Compound & Case & Functional & Remark & Result \\
\hline
all-amorphous Al₂O₃-on-In₃GaZn₂O₈ stack & O vacancy with added S (charge +6; 1.1 Å into the amorphous In3GaZn2O8 from the interface; nearest its centre are S at 0.0 Å, O at 1.5 Å and O at 1.5 Å) in a stack & PBEsol on HSE06 geometries & atoms' shifts narrowly missed their lab check; one small model of the interface; includes a wider rearrangement of the stack; an unsure alignment; atoms move off their sites; the passivant doesn't stay bonded at the defect & initial-state O 1s BE shift due to the defect for the atom with the lower of 2 distinct values 3.7 Å from its center 1.26 eV; initial-state O 1s core-electron binding energy shift (ΔCEBE) induced by the defect on one atom lying 3.7 Å from its centre, the higher in value of 2 classes at that radius 1.35 eV; defect-induced initial-state ΔEB(In 3d) for one atom at a distance of 3.7 Å from the defect center 1.88 eV \\
all-amorphous HfO₂-on-InGaZnO₄ stack & interstitial H (charge +1; 5.8 Å into the amorphous InGaZnO4 from the interface; nearest its centre are H at 0.0 Å, O at 1.0 Å and O at 1.8 Å) in a stack & PBEsol on HSE06 geometries & atoms' shifts narrowly missed their lab check; one small model of the interface & defect-induced initial-state ΔEB(O 1s) for one atom at a distance of 3.3 Å from the defect center 0.38 eV; defect-induced initial-state ΔEB(Ga 2p) for one atom at a distance of 3.4 Å from the defect center 0.18 eV; defect-induced initial-state ΔEB(O 1s) for one atom at a distance of 3.4 Å from the defect center 0.18 eV; defect-induced initial-state ΔEB(O 1s) for one atom at a distance of 3.7 Å from the defect center 0.33 eV \\
all-amorphous Al₂O₃-on-InGa₃Zn₂O₈ stack & interstitial O (charge -2; 0.8 Å into the amorphous InGa3Zn2O8 from the interface; nearest its centre are O at 0.0 Å, Al at 1.8 Å and Ga at 2.0 Å) in a stack & PBEsol on HSE06 geometries & atoms' shifts narrowly missed their lab check; one small model of the interface; includes a wider rearrangement of the stack; atoms move off their sites & initial-state O 1s core-electron binding energy shift (ΔCEBE) induced by the defect on one atom lying 2.8 Å from its centre, the higher in value of 2 classes at that radius -0.22 eV; initial-state O 1s BE shift due to the defect for the atom with the lower of 2 distinct values 2.9 Å from its center -0.95 eV; initial-state O 1s core-electron binding energy shift (ΔCEBE) induced by the defect on one atom lying 2.9 Å from its centre, the higher in value of 2 classes at that radius -0.31 eV; defect-induced initial-state ΔEB(Ga 2p) for one atom at a distance of 3.0 Å from the defect center -0.50 eV; defect-induced initial-state ΔEB(Al 2p) for one atom at a distance of 3.0 Å from the defect center -0.32 eV; initial-state O 1s BE shift due to the defect for the atom with the lower of 2 distinct values 3.0 Å from its center -0.51 eV \\
Si(001) channel with La-doped HfO₂/SiO₂ as gate dielectric & O vacancy with added F (charge +1; at the SiO2/HfO2 interface nearest the channel's upper face; nearest its centre are F at 0.0 Å, Si at 1.7 Å and O at 2.5 Å) in a stack & PBEsol on HSE06 geometries & atoms' shifts narrowly missed their lab check; one small model of the interface & initial-state O 1s core-electron binding energy shift (ΔCEBE) induced by the defect on one atom lying 3.7 Å from its centre, the higher in value of 2 classes at that radius 0.34 eV \\
SiO2 on Si(001) & Si dangling bond (backed by two Si and one O) with P in place of the Si (charge 0; 1.1 Å into the Si from the interface; nearest its centre are P at 0.0 Å, O at 1.6 Å and Si at 2.3 Å) in a stack & PBEsol on HSE06 geometries & atoms' shifts narrowly missed their lab check; one small model of the interface & defect-induced initial-state ΔEB(O 1s) for one atom at a distance of 1.6 Å from the defect center 0.43 eV; defect-induced Si 2p XPS binding energy shift in the initial-state approximation, averaged over 2 atoms located 2.3 Å from the center of the defect 0.28 eV; defect-induced initial-state ΔEB(Si 2p) for one atom at a distance of 3.2 Å from the defect center 0.12 eV; defect-induced initial-state ΔEB(Si 2p) for one atom at a distance of 3.7 Å from the defect center 0.02 eV; defect-induced initial-state ΔEB(O 1s) for one atom at a distance of 3.7 Å from the defect center -0.01 eV; mean initial-state Si 2p core-electron binding energy shift (ΔCEBE) induced by the defect on 2 atoms lying 3.8 Å from its centre, the lower in value of 2 classes at that radius -0.03 eV \\
all-amorphous Al₂O₃-on-InGaZn₄O₇ stack & N on O's site with added H (charge +5; spin moment 1 μB; 6.7 Å into the amorphous InGaZn4O7 from the interface; nearest its centre are H at 1.0 Å, N at 1.0 Å and O at 1.6 Å) in a stack & PBEsol on HSE06 geometries & atoms' shifts narrowly missed their lab check; one small model of the interface; includes a wider rearrangement of the stack; an unsure alignment; atoms move off their sites & defect-induced initial-state ΔEB(O 1s) for one atom at a distance of 1.6 Å from the defect center 2.72 eV; defect-induced initial-state ΔEB(O 1s) for one atom at a distance of 1.7 Å from the defect center 1.74 eV; defect-induced initial-state ΔEB(O 1s) for one atom at a distance of 1.8 Å from the defect center 2.96 eV; initial-state Zn 2p BE shift due to the defect for the atom with the lower of 2 distinct values 2.7 Å from its center 1.01 eV; initial-state Zn 2p core-electron binding energy shift (ΔCEBE) induced by the defect on one atom lying 2.7 Å from its centre, the higher in value of 2 classes at that radius 1.19 eV; defect-induced initial-state ΔEB(O 1s) for one atom at a distance of 2.8 Å from the defect center 0.24 eV \\
orthorhombic Hf0.5Zr0.5O2 between W(001) electrodes with 6.0 more O per nm² & O vacancy (2.1 Å into the orthorhombic Hf0.5Zr0.5O2 from the electrode's outer plane that the polarization points towards; nearest its centre are O at 1.8 Å, Zr at 2.2 Å and Zr at 2.3 Å) in a stack & PBEsol on r2SCAN geometries & atoms' shifts narrowly missed their lab check; one small model of the interface; the stack has a lower, rebuilt form & initial-state O 1s core-electron binding energy shift (ΔCEBE) induced by the defect on one atom lying 2.6 Å from its centre, the higher in value of 2 classes at that radius 0.18 eV; defect-induced initial-state ΔEB(O 1s) for one atom at a distance of 2.7 Å from the defect center 0.04 eV; defect-induced initial-state ΔEB(O 1s) for one atom at a distance of 2.8 Å from the defect center 0.25 eV; defect-induced initial-state ΔEB(O 1s) for one atom at a distance of 3.0 Å from the defect center 0.00 eV; defect-induced initial-state ΔEB(W 4f) for one atom at a distance of 3.2 Å from the defect center -0.19 eV; defect-induced initial-state ΔEB(O 1s) for one atom at a distance of 3.2 Å from the defect center 0.09 eV \\
SiO₂ on InGaZnO₄ (both amorphous, model 2) & Ga vacancy with added H (charge -2; 1.1 Å into the amorphous InGaZnO4 from the interface; nearest its centre are O at 0.6 Å, H at 1.3 Å and In at 1.8 Å) in a stack & PBEsol on HSE06 geometries & atoms' shifts narrowly missed their lab check; one small model of the interface; includes a wider rearrangement of the stack; atoms move off their sites & defect-induced initial-state ΔEB(O 1s) for one atom at a distance of 2.8 Å from the defect center -0.79 eV; defect-induced initial-state ΔEB(Zn 2p) for one atom at a distance of 2.9 Å from the defect center -1.20 eV; defect-induced initial-state ΔEB(O 1s) for one atom at a distance of 3.1 Å from the defect center -0.84 eV; defect-induced O 1s XPS binding energy shift in the initial-state approximation, averaged over 2 atoms located 3.2 Å from the center of the defect -0.80 eV; defect-induced initial-state ΔEB(O 1s) for one atom at a distance of 3.5 Å from the defect center -2.36 eV; defect-induced initial-state ΔEB(O 1s) for one atom at a distance of 3.6 Å from the defect center -1.92 eV \\
monoclinic-phase (001) HfO₂ on top of a-SiO₂ & O vacancy (charge 0; 6.2 Å into the amorphous SiO2 from the interface; nearest its centre are Si at 1.3 Å, Si at 1.4 Å and O at 2.2 Å) in a stack & PBEsol on HSE06 geometries & atoms' shifts narrowly missed their lab check; one small model of the interface & initial-state O 1s BE shift due to the defect for the atom with the lower of 2 distinct values 2.6 Å from its center -0.16 eV; initial-state O 1s core-electron binding energy shift (ΔCEBE) induced by the defect on one atom lying 2.6 Å from its centre, the higher in value of 2 classes at that radius -0.10 eV; defect-induced initial-state ΔEB(O 1s) for one atom at a distance of 3.1 Å from the defect center 0.00 eV; initial-state Si 2p BE shift due to the defect for the atom with the lower of 2 distinct values 3.2 Å from its center -0.13 eV; initial-state Si 2p core-electron binding energy shift (ΔCEBE) induced by the defect on one atom lying 3.2 Å from its centre, the higher in value of 2 classes at that radius -0.03 eV; defect-induced initial-state ΔEB(Si 2p) for one atom at a distance of 3.5 Å from the defect center 0.00 eV \\
TiN(111)/orthorhombic Hf₀.₅Zr₀.₅O₂/TiN(111) stack with 5.6 additional O atoms per nm² & Si on Zr's site (3.2 Å into the orthorhombic Hf0.5Zr0.5O2 from the electrode's outer plane that the polarization points away from; nearest its centre are Si at 0.0 Å, O at 1.6 Å and O at 1.6 Å) in a stack & PBEsol on r2SCAN geometries & atoms' shifts narrowly missed their lab check; one small model of the interface; the oxide has a head-to-head domain wall & initial-state O 1s core-electron binding energy shift (ΔCEBE) induced by the defect on one atom lying 3.1 Å from its centre, the higher in value of 2 classes at that radius 0.01 eV; initial-state O 1s BE shift due to the defect for the atom with the lower of 2 distinct values 3.3 Å from its center -0.42 eV; initial-state O 1s core-electron binding energy shift (ΔCEBE) induced by the defect on one atom lying 3.3 Å from its centre, the higher in value of 2 classes at that radius -0.12 eV; defect-induced initial-state ΔEB(Hf 4f) for one atom at a distance of 3.3 Å from the defect center 0.15 eV; defect-induced initial-state ΔEB(Ti 2p) for one atom at a distance of 3.3 Å from the defect center 0.26 eV; defect-induced initial-state ΔEB(Zr 3d) for one atom at a distance of 3.3 Å from the defect center -0.01 eV \\
a-Al₂O₃ on monolayer WSe₂ & O dangling bond (backed by one Al) (charge -1; 1.7 Å into the amorphous Al2O3 from the interface; nearest its centre are O at 0.0 Å, H at 1.0 Å and Al at 1.8 Å) in a stack & PBEsol on HSE06+D3(BJ) geometries & atoms' shifts narrowly missed their lab check; one small model of the interface; includes a wider rearrangement of the stack; a bond of the stack has broken; the defect has rebonded away from its first site & defect-induced initial-state ΔEB(O 1s) for one atom at a distance of 3.3 Å from the defect center -0.56 eV; defect-induced initial-state ΔEB(O 1s) for one atom at a distance of 3.4 Å from the defect center -0.42 eV; defect-induced initial-state ΔEB(Al 2p) for one atom at a distance of 3.4 Å from the defect center -0.38 eV \\
amorphous Ta₂O₅ sandwiched between TiN(001) electrodes with 5.2 additional O atoms/nm² & interstitial O (1.8 Å into the amorphous Ta2O5 from the electrode's outer plane; nearest its centre are O at 0.0 Å, Ti at 1.8 Å and Ti at 1.9 Å) in a stack & PBEsol on r2SCAN geometries & atoms' shifts narrowly missed their lab check; one small model of the interface; includes a wider rearrangement of the stack & defect-induced initial-state ΔEB(O 1s) for one atom at a distance of 3.1 Å from the defect center -0.08 eV; defect-induced initial-state ΔEB(Ta 4f) for one atom at a distance of 3.3 Å from the defect center -0.08 eV; defect-induced initial-state ΔEB(N 1s) for one atom at a distance of 3.4 Å from the defect center -0.15 eV; defect-induced initial-state ΔEB(Ta 4f) for one atom at a distance of 3.4 Å from the defect center 0.20 eV \\
Si4O5N2 on Si(001) & N dangling bond (backed by two Si) with added F (charge 0; 3.7 Å into the amorphous Si4O5N2 from the interface; nearest its centre are F at 0.7 Å, N at 0.7 Å and Si at 2.1 Å) in a stack & PBEsol on HSE06 geometries & atoms' shifts narrowly missed their lab check; one small model of the interface & defect-induced initial-state ΔEB(O 1s) for one atom at a distance of 3.0 Å from the defect center 0.09 eV; defect-induced initial-state ΔEB(O 1s) for one atom at a distance of 3.2 Å from the defect center 0.19 eV; defect-induced initial-state ΔEB(O 1s) for one atom at a distance of 3.3 Å from the defect center -0.18 eV; defect-induced initial-state ΔEB(Si 2p) for one atom at a distance of 3.4 Å from the defect center 0.05 eV; defect-induced initial-state ΔEB(O 1s) for one atom at a distance of 3.4 Å from the defect center 0.03 eV; defect-induced initial-state ΔEB(N 1s) for one atom at a distance of 3.4 Å from the defect center 0.27 eV \\
all-amorphous Al₂O₃-on-SiO₂ stack & O vacancy with added 2 H (charge 0; 1.3 Å into the amorphous Al2O3 from the interface; nearest its centre are H at 0.8 Å, H at 1.2 Å and Al at 1.5 Å) in a stack & PBEsol on HSE06 geometries & atoms' shifts narrowly missed their lab check; one small model of the interface & defect-induced initial-state ΔEB(O 1s) for one atom at a distance of 4.0 Å from the defect center -0.02 eV \\
SiO2 on 4H-SiC(11-20) & O vacancy with added H (charge -1; 0.8 Å into the amorphous SiO2 from the interface; nearest its centre are O at 1.2 Å, Si at 1.3 Å and H at 1.3 Å) in a stack & PBEsol on HSE06 geometries & atoms' shifts narrowly missed their lab check; one small model of the interface; its carriers may lie in a trap of the stack's own; the passivant doesn't stay bonded at the defect & defect-induced initial-state ΔEB(O 1s) for one atom at a distance of 1.2 Å from the defect center -1.69 eV; defect-induced initial-state ΔEB(Si 2p) for one atom at a distance of 1.3 Å from the defect center -0.73 eV; defect-induced initial-state ΔEB(Si 2p) for one atom at a distance of 2.2 Å from the defect center -0.62 eV; defect-induced initial-state ΔEB(C 1s) for one atom at a distance of 2.5 Å from the defect center -3.21 eV; defect-induced initial-state ΔEB(O 1s) for one atom at a distance of 2.6 Å from the defect center -0.77 eV; defect-induced initial-state ΔEB(O 1s) for one atom at a distance of 2.8 Å from the defect center -0.34 eV \\
all-amorphous Al₂O₃-on-InGaZnO₄ stack & O vacancy with added N (charge +4; spin moment 1 μB; 1.5 Å into the amorphous Al2O3 from the interface; nearest its centre are N at 0.0 Å, O at 1.3 Å and O at 1.3 Å) in a stack & PBEsol on HSE06 geometries & atoms' shifts narrowly missed their lab check; one small model of the interface; includes a wider rearrangement of the stack; an unsure alignment; atoms move off their sites & initial-state O 1s BE shift due to the defect for the atom with the lower of 2 distinct values 1.3 Å from its center 2.03 eV; initial-state O 1s core-electron binding energy shift (ΔCEBE) induced by the defect on one atom lying 1.3 Å from its centre, the higher in value of 2 classes at that radius 2.52 eV; defect-induced initial-state ΔEB(In 3d) for one atom at a distance of 2.2 Å from the defect center 0.67 eV; defect-induced initial-state ΔEB(Al 2p) for one atom at a distance of 2.7 Å from the defect center 0.39 eV; defect-induced initial-state ΔEB(Al 2p) for one atom at a distance of 2.8 Å from the defect center 0.99 eV; defect-induced initial-state ΔEB(O 1s) for one atom at a distance of 2.9 Å from the defect center -0.22 eV \\
amorphous Al₂O₃ on cubic bixbyite In₂O₃(001) & O vacancy with 2 N in place of 2 O beside it (charge +4; 0.9 Å into the amorphous Al2O3 from the interface; nearest its centre are N at 0.9 Å, N at 1.1 Å and In at 2.3 Å) in a stack & PBEsol on HSE06 geometries & atoms' shifts narrowly missed their lab check; one small model of the interface; includes a wider rearrangement of the stack; atoms move off their sites & defect-induced initial-state ΔEB(O 1s) for one atom at a distance of 3.5 Å from the defect center 0.68 eV; defect-induced initial-state ΔEB(Al 2p) for one atom at a distance of 3.5 Å from the defect center 0.48 eV; defect-induced initial-state ΔEB(O 1s) for one atom at a distance of 3.7 Å from the defect center 1.18 eV; defect-induced initial-state ΔEB(Al 2p) for one atom at a distance of 3.8 Å from the defect center 1.22 eV; defect-induced initial-state ΔEB(O 1s) for one atom at a distance of 3.8 Å from the defect center 0.60 eV; defect-induced initial-state ΔEB(O 1s) for one atom at a distance of 3.9 Å from the defect center 1.89 eV \\
orthorhombic-phase (100) Hf₀.₅Zr₀.₅O₂ on top of a-SiO₂ & O vacancy with added 2 F (charge 0; 0.7 Å into the orthorhombic Hf0.5Zr0.5O2 from the interface; nearest its centre are F at 0.9 Å, F at 1.4 Å and Zr at 1.8 Å) in a stack & PBEsol on HSE06 geometries & atoms' shifts narrowly missed their lab check; one small model of the interface; the alloy is an ordered stand-in & initial-state O 1s core-electron binding energy shift (ΔCEBE) induced by the defect on one atom lying 2.9 Å from its centre, the higher in value of 2 classes at that radius 0.01 eV; defect-induced initial-state ΔEB(O 1s) for one atom at a distance of 3.0 Å from the defect center 0.22 eV; defect-induced initial-state ΔEB(O 1s) for one atom at a distance of 3.1 Å from the defect center 0.36 eV; mean initial-state O 1s core-electron binding energy shift (ΔCEBE) induced by the defect on 3 atoms lying 3.3 Å from its centre, the lower in value of 2 classes at that radius -0.05 eV; initial-state O 1s core-electron binding energy shift (ΔCEBE) induced by the defect on one atom lying 3.3 Å from its centre, the higher in value of 2 classes at that radius 0.03 eV; initial-state Si 2p BE shift due to the defect for the atom with the lower of 2 distinct values 3.4 Å from its center -0.31 eV \\
all-amorphous HfO₂-on-In₃GaZn₂O₈ stack & interstitial H (charge +1; 3.2 Å into the amorphous In3GaZn2O8 from the interface; nearest its centre are H at 0.0 Å, O at 1.0 Å and O at 1.6 Å) in a stack & PBEsol on HSE06 geometries & atoms' shifts narrowly missed their lab check; one small model of the interface & defect-induced initial-state ΔEB(O 1s) for one atom at a distance of 1.0 Å from the defect center 1.13 eV; defect-induced initial-state ΔEB(O 1s) for one atom at a distance of 1.6 Å from the defect center 0.41 eV; defect-induced initial-state ΔEB(Zn 2p) for one atom at a distance of 2.2 Å from the defect center 0.45 eV; defect-induced initial-state ΔEB(In 3d) for one atom at a distance of 2.4 Å from the defect center 0.41 eV; defect-induced initial-state ΔEB(O 1s) for one atom at a distance of 2.6 Å from the defect center 0.18 eV; defect-induced initial-state ΔEB(Ga 2p) for one atom at a distance of 2.7 Å from the defect center 0.23 eV \\
a-HfO₂ on monolayer WSe₂ & O vacancy (charge +2; 4.2 Å into the amorphous HfO2 from the interface; nearest its centre are O at 1.1 Å, O at 1.9 Å and Hf at 2.0 Å) in a stack & PBEsol on HSE06+D3(BJ) geometries & atoms' shifts narrowly missed their lab check; one small model of the interface; atoms move off their sites & defect-induced initial-state ΔEB(O 1s) for one atom at a distance of 1.1 Å from the defect center 1.30 eV; defect-induced initial-state ΔEB(O 1s) for one atom at a distance of 1.9 Å from the defect center 0.76 eV; defect-induced initial-state ΔEB(Hf 4f) for one atom at a distance of 2.0 Å from the defect center 0.61 eV; defect-induced initial-state ΔEB(O 1s) for one atom at a distance of 2.1 Å from the defect center 0.60 eV; defect-induced initial-state ΔEB(Hf 4f) for one atom at a distance of 2.2 Å from the defect center 0.58 eV; defect-induced initial-state ΔEB(Hf 4f) for one atom at a distance of 2.3 Å from the defect center -0.18 eV \\
Hf₀.₅Zr₀.₅O₂/SiO₂ bilayer on (001) silicon & O vacancy (charge +2; 2.3 Å into the amorphous SiO2 from the SiO2/Hf0.5Zr0.5O2 interface nearest the channel's lower face; nearest its centre are O at 2.6 Å, Si at 2.9 Å and O at 3.0 Å) in a stack & PBEsol on HSE06 geometries & atoms' shifts narrowly missed their lab check; one small model of the interface; includes a wider rearrangement of the stack; atoms move off their sites & initial-state O 1s core-electron binding energy shift (ΔCEBE) induced by the defect on one atom lying 3.7 Å from its centre, the higher in value of 2 classes at that radius 0.05 eV; defect-induced initial-state ΔEB(O 1s) for one atom at a distance of 3.8 Å from the defect center 0.00 eV; defect-induced initial-state ΔEB(O 1s) for one atom at a distance of 3.9 Å from the defect center 0.15 eV; defect-induced initial-state ΔEB(Si 2p) for one atom at a distance of 3.9 Å from the defect center -0.21 eV; defect-induced initial-state ΔEB(Si 2p) for one atom at a distance of 4.0 Å from the defect center 0.03 eV \\